We ran DFT-r2SCAN on K2InBiIBr5 (P1) and found that its formation energy per atom is -1.35 eV atom⁻¹.
We ran DFT-r2SCAN on YBC (P-6m2) and found that its near-Fermi-level density of states (DOS, window half-width ≈ 0.4 eV) is 0.127 states/eV per atom and its largest normal-mode wavenumber at the simulation cell's Brillouin-zone center is 800.8 1/cm.
When selenious anhydride (C2/c) is calculated with optB88-vdW (remark: doubtful: it relaxed to a cell whose proportions differ from the given one's by over 8%), the computed minimum direct band gap is 2.981 eV.
When MgHg3ZnTe5 (R3m) is calculated with DFT-r2SCAN (remark: without LO-TO splitting), the highest optical phonon frequency at Γ is 261 1/cm.
We ran DFT-HSE06 on SrAg2PbS4 (I-42m) (+1.5% uniaxial strain along [100]) and found that its near-Fermi-level density of states (DOS, window half-width ≈ 0.2 eV) is 0.510 states/eV per atom, its elastic strain energy is 1.421 meV per atom and its uniaxial stress (+ tensile, − compressive) is 1.184 GPa.
When Cu4Ni2Sn3Sb3 (R32) is calculated with TM (remark: doubtful: the cell isn't fully relaxed), the near-Fermi-level density of states (DOS, window half-width ≈ 0.4 eV) is 0.390 states/eV per atom and the excess enthalpy over a mechanical mixture of P-6m2 Ni2SnSb and P-6m2 Cu2SnSb is -0.449 meV per atom.
We ran DFT-HSE06 on Sr2Bi2O7 (Imma) (uniaxial strain ∥ [001]: -2.4%) and found that its lowest q = 0 optical phonon frequency ν_opt (minus sign if imaginary) is 52.79 1/cm.
When Ruddlesden–Popper Sr3Ti2O7 (I4/mmm) (+1.5% shear deformation between [100] and [001]) is calculated with GW (G0W0@r2SCAN), the computed minimum direct band gap is 3.983 eV.
We ran r2SCAN+D3(BJ) on Sr2H4SeS3 (Cm) (remark: doubtful) and found that its average electron effective mass is 0.62 mₑ.
We ran DFT-r2SCAN on In2Ga2As3Sb (P3m1) (-0.5% biaxial strain in the (0001) plane) and found that its volume per atom is 27.0 Å³/atom.
When La2Rh3Ge (R-3m) (-3% equibiaxial strain in (0001)) is calculated with DFT-PBEsol, the near-Fermi-level density of states (DOS, window half-width ≈ 0.2 eV) is 0.572 states/eV per atom, the elastic strain energy is 23.95 meV per atom and the average in-plane stress (σ_xx + σ_yy)/2 (tensile > 0) is -7.195 GPa.
We ran SevenNet-0 (machine-learned potential) on Mg3NbIr4 (P4/mmm) and found that its volume per atom is 15.8 Å³/atom.
We ran HSEsol+SOC on Zn2Cd2STe3 (C2) and found that its volume per atom is 28.3 Å³/atom.
When Mg2NbPd3 (P4/mmm) is calculated with DFT-r2SCAN, the basal-plane resistivity due to electron-phonon scattering at room temperature is 16.23 micro-ohm cm, the ρ_ph(300 K) along c is 12.98 micro-ohm cm and the electron mean free path at room temperature is 11.32 nm.
We ran vdW-DF2 on KTlH2Br4 (I422) (remark: doubtful) and found that its average electron effective mass is 0.48 mₑ.
We ran DFT-r2SCAN on monoclinic nickel diphosphide (+1.5% equibiaxial strain in (010)) and found that its lowest q = 0 optical phonon frequency ν_opt (minus sign if imaginary) is 122.2 1/cm.